Computed values

DFT-r2SCAN predicts that polar o-Hf₀.₇₅Zr₀.₂₅O₂ with 6.25% of the cations replaced by Sc and 1.56% of the O sites left vacant as compensation (stress-free, Hf₂₃Zr₇Sc₂O₆₃ SQS supercell, one configuration) (remark: not checked against measurements) has a mean high-frequency relative permittivity of 4.74. DFT-PBEsol gives wurtzite AlN co-doped with Mg (8.33% of cation sites) and Ti (8.33% of cation sites) (Al₄₀Mg₄Ti₄N₄₈ SQS (one configuration), (0001) film strained biaxially by -3%, homogeneous +P to -P or reverse switching through the layered hexagonal structure) (remark: the same calculation in r2SCAN+rVV10 missed its lab check; real films switch at far lower fields) an intrinsic coercive field for forward switching, from the steepest slope of the energy path of 41.4 MV/cm and an intrinsic coercive field for backward switching, from the steepest slope of the energy path of 40.3 MV/cm.